Calculated properties

Boltzmann equation in r2SCAN predicts that ScDyS3 (Pnma) has a ratio of coherence conductivity κ_c to total lattice thermal conductivity κ_L at 300 K (BTE with the r2SCAN functional) of 13.71 %, a max-to-min anisotropy ratio of the phonon thermal conductivity at 300 K from r²SCAN BTE calculations of 1.15, a lowest principal lattice thermal conductivity at 300 K from the phonon Boltzmann equation with r2SCAN force constants of 1.97 W/m-K, a mean relative phonon linewidth at 300 K (r2SCAN) of 2.5 % and a BTE-calculated mean phonon thermal conductivity κ_ph at 300 K using the r²SCAN functional of 2.14 W/m-K.
r2SCAN gives Sn3Cu2La3 (Cmcm) an ω_p,mid/ω_p,max (principal values) of 0.91, an integrated solar absorptance A_sol of an optically flat surface of 49 %, a daylight transmittance at a film thickness of 10 nm of 25 %, a LSPR quality factor −ε′/ε″ (λ = 633 nm) of 0.00, an optical reflectivity at a wavelength of 633 nm of 51 % and a polarization contrast in reflectance at 633 nm of 5 points.
r2SCAN gives Sc5AsS4 (Immm) a spin polarization of the current (negative for minority spin) of 0.00 %, a minimum directional plasma frequency of 4.89 eV, a plasma frequency maximized over polarization directions of 5.90 eV, a ρλ product of 11.9 10⁻¹⁶ Ω m², a resistivity–mean free path product along the most favorable axis of 9.8 10⁻¹⁶ Ω m² and a resistivity–mean free path product along the least favorable axis of 13.6 10⁻¹⁶ Ω m².
r2SCAN predicts that Fe4Zr3Si4 (Immm) has a mass density of 6.24 g cm⁻³, an energy above the convex hull of competing phases of 19 meV/atom, an energy of cohesion of 5.57 eV per atom and a N(E_F) of 0.48 per eV per atom.
Boltzmann equation in r2SCAN, with Pb's mass set to 137.3 predicts that PbCa2Si3O9 (P-1) (temperature: 300, mass of: Pb, mass: 137.3) has a r2SCAN Boltzmann-transport lattice thermal conductivity κ_lat at 300 K, averaged over x, y and z, with the mass of one element artificially changed of 2.01 W/m-K, a phonon thermal conductivity κ_ph in the highest-κ direction at 300 K, from the Boltzmann equation with r2SCAN and a modified mass for one element of 2.55 W/m-K, a κ_lat along the lowest-conductivity axis (T = 300 K, BTE, r²SCAN, mass of one atomic species changed) of 1.65 W/m-K, a κ_lat anisotropy ratio (max/min) at 300 K from the r2SCAN phonon BTE with mass substitution on a single element of 1.54, an isotopically pure average lattice thermal conductivity at 300 K (r2SCAN, BTE, one element's mass changed) of 2.02 W/m-K and a mean relative phonon linewidth at 300 K (BTE, r2SCAN, one element's mass changed) of 2.47 %.
HSE06 predicts that double perovskite MoNiBa2O6 has a birefringence at 193 nm from the HSE06 band structure of 0.021 and a HSE06 refractive index at 193 nm of 1.30.
r2SCAN predicts that RbLiTiF6 (P21/c) has an E_form of -3.52 eV per atom.
r2SCAN+rVV10, without spin-orbit coupling, over all directions gives MgSb2Te4 (R-3m) an average electron effective mass of 0.22 m_e.
r2SCAN gives PtBa (P63/mmc) a B_0 of 55 GPa.
r2SCAN predicts that Ir3V(221) surface (Pm-3m) has a work function of 4.86 eV.
r2SCAN+rVV10 gives alarsite (aluminum arsenate) a shear elastic modulus of 27 GPa and a Young's modulus of 65 GPa.
r2SCAN gives Heusler FeCo2Si a B_0 of 227 GPa.